compound, case, theory, remark, "molecular adsorption energy, E(surface + molecule) − E(surface) − E(molecule) [eV]"
amorphous Si3N4 surface with 4.3 F atoms and 4.3 NH groups per nm², "tetrakis(dimethylamido)hafnium adsorbed, 1.16 nm² supercell", rev-vdW-DF2//r2SCAN+rVV10, not checked against measurements; one patch of a glass that a learned potential made; the slab has a lower form, -1.18
clean Ru(0001) surface, "(cyclopentadienyl)tris(dimethylamido)hafnium adsorbed on a full inhibitor layer of ethanethiol (bound by EtSH → C2H5S* + ½ H2; 6.3 per nm²), 1.57 nm² supercell", r2SCAN+rVV10, not checked against measurements, -0.73
clean Co(0001) surface, "HfCl4 adsorbed on a full inhibitor layer of aniline (bound by aniline → C6H6N* + ½ H2; 2.0 per nm²), 1.47 nm² supercell", rev-vdW-DF2//r2SCAN+rVV10, "not checked against measurements; the inhibitors move aside, over an unknown barrier", -1.79
amorphous TiO2 with 4.1×10¹⁴ OH/cm², "HfCl4 adsorbed on a full inhibitor layer of ethanol (bound by EtOH + OH* → C2H5O* + H2O; 4.1 per nm²), 1.46 nm² supercell", optB88-vdW//r2SCAN+rVV10, not checked against measurements; includes a rearrangement of the surface; one patch of a glass that a learned potential made, -1.80
amorphous Ta2O5 with 4.7×10¹⁴ OH/cm², "H2O adsorbed on a full inhibitor layer of (dimethylamino)trimethylsilane (bound by SiMe3(NMe2) + H* → SiC3H9* + C2H7N; 3.9 per nm²), 1.27 nm² supercell", r2SCAN+rVV10, this method missed its lab check on layers' densities and losses; one patch of a glass that a learned potential made; the slab has a lower form, -0.79
clean Mo(110) surface, "methanesulfonic acid adsorbed, 1.12 nm² supercell", optB88-vdW//r2SCAN+rVV10, "not checked against measurements; a lower, reacted state exists", -1.03
amorphous SiO2 with 4.1×10¹⁴ OH/cm², "trimethylaluminium adsorbed on a full inhibitor layer of bis(dimethylamino)dimethylsilane (bound by SiMe2(NMe2)2 + H* → SiC4H12N* + C2H7N; 2.1 per nm²), less one molecule per cell,, 1.45 nm² supercell", rev-vdW-DF2//r2SCAN+rVV10, not checked against measurements; one patch of a glass that a learned potential made; the reference layer relaxed to a lower form; the slab has a lower form, -1.01
amorphous Al2O3 with 7.2×10¹⁴ OH/cm², "H2 adsorbed on a full inhibitor layer of bis(dimethylamino)dimethylsilane (bound by SiMe2(NMe2)2 + H* → SiC4H12N* + C2H7N; 1.8 per nm²), 1.11 nm² supercell", rev-vdW-DF2//r2SCAN+rVV10, r2SCAN+rVV10 missed its lab check on layers' densities and losses; one patch of a glass that a learned potential made; the slab has a lower form, -0.07
bare Cu(111), "bis(ethylcyclopentadienyl)ruthenium adsorbed on a full inhibitor layer of CF3COOH (bound by CF3COOH → C2O2F3* + ½ H2; 6.1 per nm²), less one molecule per cell,, 1.48 nm² cell", rev-vdW-DF2//r2SCAN+rVV10, "not checked against measurements; the adsorbed precursor is ionized, so this holds only at about one per cell", -0.94
amorphous HfO2 with 6.7×10¹⁴ OH/cm², "(cyclopentadienyl)tris(dimethylamido)hafnium adsorbed on a full inhibitor layer of benzenethiol (bound by PhSH + OH* → C6H5S* + H2O; 4.2 per nm²), less one molecule per cell,, 1.19 nm² supercell", HSE06-D3(BJ)//r2SCAN+rVV10, not checked against measurements; one patch of a glass that a learned potential made, -0.96
bare W(110), "tetrakis(dimethylamido)zirconium adsorbed on a full inhibitor layer of (dimethylamino)trimethylsilane (bound by SiMe3(NMe2) → SiC5H14N* + ½ H2; 2.0 per nm²), 1.48 nm² cell", rev-vdW-DF2//r2SCAN+rVV10, not checked against measurements, -0.58
bare (100) face of TiN, "1-hexyne adsorbed, 1.16 nm² supercell", optB88-vdW//r2SCAN+rVV10, not checked against measurements, -1.00
"hydroxylated monoclinic ZrO2(-111), with 4.5 bridging OH per nm²", "MoCl5 adsorbed, 1.33 nm² cell", optB88-vdW//r2SCAN+rVV10, not checked against measurements; includes a rearrangement of the surface, -3.00
hydroxyl-covered wurtzite ZnO(0001) (bridging OH coverage 5.6 nm⁻²), "(dimethylamino)trimethylsilane adsorbed, 1.08 nm² supercell", HSE06-D3(BJ)//r2SCAN+rVV10, not checked against measurements; includes a rearrangement of the surface; the polar slab has an unscreened field, -0.93
clean (001) surface of C54-type TiSi2, "MoCl5 adsorbed on a full inhibitor layer of butanethiol (bound by BuSH → C4H9S* + H*; 5.1 per nm²), less one molecule per cell,, 1.57 nm² supercell", optB88-vdW//r2SCAN+rVV10, not checked against measurements; includes a rearrangement of the surface; the slab has a lower form, -1.99
Cu2O(100) with 5.6 bridging OH per nm² (a model of copper's native oxide), "tricarbonyl(1,3-cyclohexadiene)ruthenium adsorbed, 1.43 nm² cell", rev-vdW-DF2//r2SCAN+rVV10, not checked against measurements, -0.59
bare Si(100) slab with buckled Si–Si dimers in p(2×2) periodicity, "GeCl4 adsorbed, 1.18 nm² supercell", rev-vdW-DF2//r2SCAN+rVV10, "this method missed its lab check on desorption; a lower, reacted state exists", -0.46
amorphous WO3 with 4.1 × 10¹⁴ OH/cm² (model of W native oxide), "tetrakis(dimethylamido)hafnium adsorbed on a full inhibitor layer of (dimethylamino)trimethylsilane (bound by SiMe3(NMe2) + H* → SiC3H9* + C2H7N; 2.7 per nm²), 1.46 nm² supercell", rev-vdW-DF2//r2SCAN+rVV10, not checked against measurements; one patch of a glass that a learned potential made, -0.57
OH/4H-SiC(0001) (one OH on every first-layer Si), "aniline adsorbed, 0.98 nm² supercell", r2SCAN+rVV10, not checked against measurements; on the hexagonally stacked one of this polytype's two terraces, -0.64